Calculated properties

Ba₂MnTe₂F₂ (P4̄m2, no. 115); r2SCAN+rVV10; nearest neighbours (Ba–F): 2.65 Å; nearest neighbours (Mn–Te): 2.73 Å